r²SCAN gives Co₄Mn₂GeSi (space group No. 123) a density ρ of 8.29 g/cm3, a formation energy ΔEcp relative to the most competing phases of 2 meV per atom, an E_coh per atom of 4.62 eV atom⁻¹ and a N(EF) of 0.28 per eV per atom.
r²SCAN+rVV10 gives BiTa2S7 (space group C2/m) a density ρ of 6.50 g/cm3, a formation energy ΔEcp relative to the most competing phases of 139 meV per atom, an E_coh per atom of 4.81 eV atom⁻¹ and a N(EF) of 0.19 per eV per atom.
r²SCAN+rVV10 predicts that Au4S (space group P-1) has a density ρ of 13.33 g/cm3, a formation energy ΔEcp relative to the most competing phases of 35 meV per atom, an E_coh per atom of 3.67 eV atom⁻¹ and a N(EF) of 0.12 per eV per atom.
r²SCAN predicts that KBa2SrCrTiRu2O12 (space group R3m) has a density ρ of 5.75 g/cm3, a formation energy ΔEcp relative to the most competing phases of 34 meV per atom and an E_coh per atom of 5.49 eV atom⁻¹.
r²SCAN gives Ni₆GeSb (space group No. 225) a density ρ of 9.54 g/cm3, a formation energy ΔEcp relative to the most competing phases of 40 meV per atom and a N(EF) of 0.44 per eV per atom.
r²SCAN+rVV10 gives VSnPt₂Se₆ (space group No. 6) a density ρ of 7.97 g/cm3, a formation energy ΔEcp relative to the most competing phases of 86 meV per atom, an E_coh per atom of 4.23 eV atom⁻¹ and a N(EF) of 0.23 per eV per atom.
r²SCAN predicts that Ga₂ZnGeN₄ (space group No. 36) has a density ρ of 6.10 g/cm3 and an E_coh per atom of 4.25 eV atom⁻¹.
r²SCAN predicts that CuFeC (space group No. 12) has a density ρ of 6.50 g/cm3, a formation energy ΔEcp relative to the most competing phases of 102 meV per atom, an E_coh per atom of 5.29 eV atom⁻¹ and a N(EF) of 0.30 per eV per atom.
r²SCAN gives IrZnBa₂O₆ (space group No. 166) a density ρ of 7.56 g/cm3, a formation energy ΔEcp relative to the most competing phases of 19 meV per atom and an E_coh per atom of 4.96 eV atom⁻¹.
r²SCAN gives TcLuN₃ (space group No. 62) a density ρ of 9.46 g/cm3, a formation energy ΔEcp relative to the most competing phases of 198 meV per atom, an E_coh per atom of 5.69 eV atom⁻¹ and a N(EF) of 0.34 per eV per atom.
r²SCAN+rVV10 predicts that RuPS3 (space group C2/m) has a density ρ of 4.16 g/cm3, a formation energy ΔEcp relative to the most competing phases of 205 meV per atom and an E_coh per atom of 4.23 eV atom⁻¹.
r²SCAN predicts that ZnY₂GeO₆ (space group No. 14) has a density ρ of 6.17 g/cm3, a formation energy ΔEcp relative to the most competing phases of 22 meV per atom and an E_coh per atom of 5.91 eV atom⁻¹.
r²SCAN+rVV10 gives GeSeS (space group No. 2) a density ρ of 3.58 g/cm3 and an E_coh per atom of 3.61 eV atom⁻¹. As measured, GeSeS (α) has a density of 4 g/cm³.
r²SCAN gives TiVFe6 (space group R-3m) a density ρ of 7.31 g/cm3, an E_coh per atom of 4.73 eV atom⁻¹ and a N(EF) of 0.524 per eV per atom.
r²SCAN predicts that Ir₃CoMn₄ (space group No. 194) has a density ρ of 13.14 g/cm3, a formation energy ΔEcp relative to the most competing phases of 149 meV per atom, an E_coh per atom of 5.13 eV atom⁻¹ and a N(EF) of 0.67 per eV per atom.
r²SCAN+rVV10 gives Sb₄Te₃ (space group No. 166) a density ρ of 6.24 g/cm3, a formation energy ΔEcp relative to the most competing phases of 17 meV per atom, an E_coh per atom of 2.75 eV atom⁻¹ and a N(EF) of 0.02 per eV per atom.
r²SCAN gives TiCrN (space group No. 129) a density ρ of 5.87 g/cm3, a formation energy ΔEcp relative to the most competing phases of 58 meV per atom, an E_coh per atom of 5.56 eV atom⁻¹ and a N(EF) of 0.24 per eV per atom.
r²SCAN predicts that LaCmAu₂ (space group No. 225) has a density ρ of 12.64 g/cm3, a formation energy ΔEcp relative to the most competing phases of 58 meV per atom, an E_coh per atom of 4.44 eV atom⁻¹ and a N(EF) of 0.65 per eV per atom.
r²SCAN+rVV10 predicts that Pb₂Sr (space group No. 164) has a density ρ of 8.11 g/cm3, a formation energy ΔEcp relative to the most competing phases of 39 meV per atom and an E_coh per atom of 3.23 eV atom⁻¹.
r²SCAN+rVV10 predicts that SnPtF₇ (space group No. 15) has a density ρ of 6.87 g/cm3 and an E_coh per atom of 3.79 eV atom⁻¹.
r²SCAN gives TiCa₃O₅ (space group No. 166) a density ρ of 3.08 g/cm3, a formation energy ΔEcp relative to the most competing phases of 161 meV per atom and an E_coh per atom of 5.98 eV atom⁻¹.
r²SCAN predicts that LuGaHfO5 (space group Pnma) has a density ρ of 8.68 g/cm3 and an E_coh per atom of 6.70 eV atom⁻¹.
r²SCAN predicts that Mo₄BaSb₁₂ (space group No. 204) has a density ρ of 7.12 g/cm3, a formation energy ΔEcp relative to the most competing phases of 128 meV per atom, an E_coh per atom of 3.28 eV atom⁻¹ and a N(EF) of 0.28 per eV per atom.
r²SCAN+rVV10 gives Ni₃Te₅ (space group No. 12) a density ρ of 7.88 g/cm3, an E_coh per atom of 3.62 eV atom⁻¹ and a N(EF) of 0.589 per eV per atom.